Q: What does HISS give for Sn<sub>2</sub>FeSr<sub>3</sub>O<sub>9</sub> (No. 164)?
A: The volume per atom is 12.5 Å3/atom.

Task: estimate the r2SCAN result for Hg<sub>2</sub>CdTe<sub>3</sub> (No. 22).
Answer: volume per atom 28.2 Å3/atom